According to DFT-r2SCAN, a substitutional Bi impurity next to F in an interstitial position in diamond cubic Si (net spin 0 μB at charge +2 and 1 μB at charge +1) (remark: one charge is never the lowest (negative U); the pair isn't bound at some charges; from an extrapolated curve; such barriers missed their lab check, and real ones can be far lower) has a Marcus electron-capture barrier, q = +2 of 0.17 eV and a non-radiative hole-capture barrier by Marcus theory, starting from charge state +1 of 0.50 eV.
At the RPBE//rev-vdW-DF2 level, the reaction Rh(CH2CHCHCH2)(Cp)* → Rh(CH2CHCCH2)(Cp)* + H* on Rh(111) precovered with 10.2 O per nm² (1.57 nm² cell) (remark: it binds differently on the clean surface) shows a ΔE_TS relative to the clean surface (gas-phase reference for both) of 1.07 eV.
According to HISS, an O vacancy near the a-SiO2/monolayer-MoS2 interface (4.1 Å into the amorphous SiO2 from interface 1, at a site bonded to 2 Si, Fermi level at the VBM of monolayer MoS2, against O2 molecules) (remark: one site in one model; includes a wider rearrangement of the stack; not checked against measurements) has a formation energy for a defect charge of +2 of 6.25 eV.
According to ωB97X-D3(BJ), the reaction WOCl4 + CH3C(O)OH → WO(CH3C(O)O)Cl3 + HCl in the gas phase has an activation entropy at 298 K and 1 bar relative to the separated reactants on the singlet surface of -162.5 J/(mol K) and a zero-point energy correction to the activation enthalpy from separated reactants (singlet pathway) of -8.1 kJ/mol.
At the rev-vdW-DF2 level, the band of the symmetric Si-O stretch of O bonded to two Si (mixed with the symmetric Si-C stretch of CH3 bonded to Si; motion of the slab's own bonds; one mode per cell) at the reacting site after the step O-H* + SiMe2(NMe2)2 → O-SiMe2(NMe2)* + HNMe2 on hydroxylated (101) face of α-cristobalite SiO2 with 4.9 OH nm⁻² present as single silanols (1.6 nm² cell) (remark: such values missed their lab check in r2SCAN+rVV10; the product may have lower forms; less sure, as it couples to atoms that were held) shows a harmonic frequency ω of 707 1/cm.
At the HISS level, V_O with added S near the a-Al2O3/a-InGaZnO4 interface (0.6 Å into the amorphous Al2O3 from interface 1) (remark: one site in one model; a metastable level in HSE06; includes a wider rearrangement of the stack; its depth differs with its charge; the same calculation in HSE06 missed its lab check) shows an ε(+5/+4) − E_VBM, a-InGaZnO4 of 1.08 eV.
At the DFT-HSE06 level, Zn on Al's site next to a vacancy of N in wurtzite AlN [P63mc] (charge +1, spin 1/2, about Cs symmetry, nucleus: Al with 4 N at 1.84 to 1.90 Å, 3.14 Å from the atom with the most spin) (remark: the isotropic part lacks core polarization) shows a ²⁷Al isotropic hyperfine coupling constant of 7.94 MHz and a b(²⁷Al) = (A_∥ − A_iso)/2 of 0.37 MHz.
At the r2SCAN+rVV10 level, a surface O atom (bonded to 2 Sn, and to Zn of the adsorbate; 0.7 Å below the adsorbate-free surface's top heavy atom; one of 2 alike) beside the adsorbed product of the step O-H* + O-ZnEt* → (O)2Zn* + C2H6 (earlier: ZnEt2 binds at O-H and loses Et as C2H6) on hydroxylated rutile SnO2(110) with terminal OH groups at 4.7 per nm² and bridging OH groups at 4.7 per nm² (coverage 0.78 per nm²) (remark: the product may have lower forms) shows a smallest bonded O–Sn distance of 2.04 Å, a d_max(O–Sn) of 2.06 Å and a distance from surface O to the bonded Zn atom of the adsorbate of 2.15 Å.
According to DFT-r2SCAN, an O atom (bonded to 4 In; 2.99 Å from the defect) at interstitial H (charge -1; as a hydroxyl; nearest metals In at 2.6 Å, In at 2.6 Å, In at 2.8 Å, In at 2.9 Å and Zn at 2.9 Å) in amorphous mixed oxide of indium, gallium and zinc in the atomic proportions 10:1:1 (remark: such values missed their lab check; a learned potential made the glass; metals trap two of the electrons, and in HSE06 such forms are almost never as stable as charge +1; includes a lasting rearrangement of the glass) has a NQCC C_Q for ¹⁷O of 1.68 MHz and an electric field gradient asymmetry parameter of 0.41.
According to DFT-HSE06, Mg on Hf's site next to Ti on Hf's site in monoclinic HfO2 [P21/c] (net spin 0 μB at charge 0 and 1 μB at charge -1, in a metastable form at charge 0) (remark: may be a broken-symmetry spin state; one charge is never the lowest (negative U)) has a (0/−) CTL above the VBM of 0.57 eV and a (0/−) CTL below the CBM of 5.15 eV.
According to DFT-PBEsol, Mo substituting for Al at the (112)[1-10] symmetric tilt grain boundary in θ-CuAl2 (one solute atom per 0.83 nm²) (remark: not checked against measurements; the fracture surfaces are metastable) has an effect of solute on work of separation, per solute atom, Rice-Wang (positive = cohesion-enhancing, negative = embrittling), without solute rearrangement to other surface sites of 1.61 eV.
According to HISS + one-dimensional multiphonon theory with HSE06 coupling, a Zn monovacancy in zinc-blende ZnS [F-43m] (net spin 1 μB at charge -1 and 0 μB at charge -2) (remark: one charge is never the lowest (negative U); from an extrapolated curve; other routes probably dominate; such values missed their lab check badly, and real capture can be far faster) has a direct multiphonon hole capture cross-section at room temperature, charge state -2 of 2.6e-17 cm².
According to RPBE//rev-vdW-DF2, the elementary step CH3CHCH* → CH3CCH* + H* at the Al/Ru-terminated (110) surface of RuAl (remark: not checked against measurements) has an energy change of the surface reaction, each species adsorbed on its own of -0.58 eV.
At the DFT-HSE06 level, defect complex V_O + 2 F near the heterointerface of a monoclinic HfO2(001) film on amorphous SiO2 (1.5 Å into the monoclinic HfO2 from interface 1) (remark: one site in one model; this method missed its lab check) shows a (0/-1) charge transition level above the VBM of monoclinic HfO2 of 5.61 eV.
According to rev-vdW-DF2, SiICH3* dissociation into SiCH3* and I* on the Si-terminated C49-TiSi2(021) surface (a < c < b) (remark: this method missed its lab check; only an estimate, as no saddle converged) has a forward activation barrier from the adsorbed reactant of 0.13 eV.
According to DFT-r2SCAN, diffusion of the pair of substitutional B and a vacancy on Si sites along the coincidence interface of Si-terminated NiSi2(111) with Ti-terminated TiN(111) (matched at 7:12 surface cells, rotated by 10.9°, TiN strained by -2.8% and -2.8%) (remark: this method missed its lab check; an idealized interface; a path might leave an antisite behind) has a diffusion barrier along [-101] of 1.81 eV, a diffusion barrier along [1-21] of 1.81 eV, a migration barrier along the easiest direction, referenced to bulk of 0.27 eV and a migration barrier in the easiest direction minus the bulk's, plus the segregation energy of -0.45 eV.